When a-Si44H33N23 (ρ = 2.417 g/cm³) is calculated with r2SCAN meta-GGA (remark: a learned potential made the glass), the static dielectric constant is 10.686.
We ran r2SCAN meta-GGA on a-P10As8Se66Te16 (remark: a learned potential made the glass) and found that its static dielectric constant is 14.959.
We ran r2SCAN meta-GGA on amorphous As33Ge32Se35 (remark: a learned potential made the glass) and found that its static dielectric constant is 15.943.
We ran r2SCAN meta-GGA on a-Si50N35H15 (ρ = 2.273 g/cm³) (remark: a learned potential made the glass) and found that its static dielectric constant is 9.184.
When amorphous 67HfO2–23.1ZrO2–9.9La2O3 (mol%) is calculated with r2SCAN meta-GGA (remark: a learned potential made the glass), the static dielectric constant is 22.420.
We ran r2SCAN meta-GGA on a-Si0.93Sr0.07O0.305N1.083 (remark: a learned potential made the glass) and found that its static dielectric constant is 8.125.
When a-Si0.87Ca0.13O1.503N0.245 is calculated with r2SCAN meta-GGA (remark: a learned potential made the glass), the static dielectric constant is 5.328.
We ran r2SCAN meta-GGA on amorphous 96.4SiO2–3.6Al2O3 (mol%) (remark: a learned potential made the glass) and found that its static dielectric constant is 4.019.
When amorphous Si66La29P5 oxide is calculated with r2SCAN meta-GGA (remark: a learned potential made the glass), the static dielectric constant is 9.129.
We ran r2SCAN meta-GGA on amorphous Si58Ca42 oxynitride with 37% N (remark: a learned potential made the glass) and found that its static dielectric constant is 10.576.
When a-Si0.94La0.06O0.237N1.156 is calculated with r2SCAN meta-GGA (remark: a learned potential made the glass), the static dielectric constant is 8.958.
We ran r2SCAN meta-GGA on amorphous 8.9Ta2O5–16.8ZrO2–2.8La2O3–71.5TeO2 (mol%) (remark: a learned potential made the glass) and found that its static dielectric constant is 20.377.
We ran r2SCAN meta-GGA on a-Ge21In19Te60 (remark: a learned potential made the glass) and found that its static dielectric constant is 22.700.
We ran r2SCAN meta-GGA on amorphous 43.9Ta2O5–56.1TiO2 (mol%) (remark: a learned potential made the glass) and found that its static dielectric constant is 22.043.
We ran r2SCAN meta-GGA on amorphous Ta92Nb8 oxide (remark: a learned potential made the glass) and found that its static dielectric constant is 18.985.
We ran r2SCAN meta-GGA on a-Ti33.33O66.67 (remark: a learned potential made the glass) and found that its static dielectric constant is 33.00 and its optical dielectric constant is 5.60.